Simulation summary

formula  space group  case  functional  result  experiment
rutile NiF2  -  -  r²SCAN+U  ferromagnetic stabilization energy at fixed geometry -20.0 meV per magnetic atom; change in ferromagnetic stabilization energy per 1% increase in volume 0.53 meV per magnetic atom; relative volume difference between parallel and antiparallel spin alignments (parallel minus antiparallel) 0.20 %; FM/AFM ratio of local magnetic moment magnitudes 1.01; −Δ(EFM − E_AFM)/(EFM − E_AFM) for a 1% volume increase 2.6 %; E_↑↑ − E_↑↓ with the same cell and atomic positions for both spin configurations 20 meV per magnetic atom  -
K3PdP2I  No. 65  -  r²SCAN+rVV10  magnetization M 0.00 μ_B/atom  -
Ac2NiMnO6  P-3m1  -  r²SCAN+U  enthalpy of formation -2.81 eV atom⁻¹  -
NaBaW2O6  No. 123  -  DFT (r2SCAN)  volume per atom 12.5 Å³/atom  -
GdCo2Si2  I4/mmm  -  DFT (r2SCAN)  magnetization M 0.00 μ_B/atom  -
LaMoN3  No. 15  -  DFT (r2SCAN)  mass per unit volume 5.63 g/cm³; decomposition energy ΔEd (compound minus competing phases) -10 meV per atom; E_coh 5.89 eV atom⁻¹  -
CaEuSi2N4  No. 82  -  DFT (r2SCAN)  enthalpy of formation -1.37 eV atom⁻¹  -
Ag3SiF7  No. 8  -  hybrid DFT (HSE06)  theoretical minimum direct band gap 3.51 eV; mass per unit volume 5.02 g/cm³; decomposition energy ΔEd (compound minus competing phases) 36 meV per atom  -
Y2NCl3  No. 72  -  DFT (r2SCAN)  ion-clamped dielectric constant (r²SCAN) 4.08  -
Li2Ti2WOF14  Cc  -  r²SCAN+rVV10  bulk modulus 27 GPa  -
NaP  No. 14  -  hybrid DFT (HSE06)  theoretical electronic band gap 1.57 eV  -
NaEuGaS3  No. 12  -  DFT (r2SCAN)  volume per atom 23.9 Å³/atom  -
Ag2FeSnS4  No. 121  -  hybrid DFT (HSE06)  theoretical minimum direct band gap 1.82 eV; mass per unit volume 4.60 g/cm³  density 4.77 g/cm³ (hocartite, calculated for ideal formula, X-ray cell)
CsCl-type RbI  No. 221  -  DFT (r2SCAN)  ion-clamped dielectric constant (r²SCAN) 3.10  RbI (Fm-3m): electronic permittivity 2.58 (290 K)
Zr2Ni9Pt  No. 115  -  DFT (r2SCAN)  bulk modulus 207 GPa  -
Mn2ZnPo4  No. 227  transition: Curie  PBE linear response  Curie-Weiss temperature from linear response 446 K; width of the magnon spectrum calculated by linear response 79 meV  -
Co2O3  No. 12  -  r²SCAN+U+rVV10  enthalpy of formation -1.09 eV atom⁻¹  -
La2UN3  No. 71  -  DFT (r2SCAN)  enthalpy of formation -1.57 eV atom⁻¹  -
BaCoSiO4  No. 1  -  r²SCAN+U  magnetization M 0.00 μ_B/atom  -
LiHgCl3  No. 119  -  DD-r²SCANH with spin-orbit coupling  difference between the lowest direct and fundamental band gaps (E_dir − Eg) in DD-r2SCANH 0.98 eV  -
NaLaHg2F8  No. 97  -  hybrid DFT (HSE06)  theoretical minimum direct band gap 4.48 eV  -
ThOBr  No. 166  -  r²SCAN+rVV10  magnetization M 0.00 μ_B/atom  -
LiGdCl4  No. 88  -  DFT (PBE)  highest magnetic moment on any atom 6.91 μB; magnetization 0.58 T; energetic preference for ferromagnetism over the lowest-lying alternative ordering 0.0 meV per magnetic atom  -
Mn3Cu3Ga2  No. 187  -  DFT (r2SCAN)  highest magnetic moment on any atom 3.67 μB; magnetization 0.00 T; magnitude of the spin polarisation P at the Fermi energy 0.0 %; energetic preference for ferromagnetism over the lowest-lying alternative ordering -86 meV per magnetic atom  -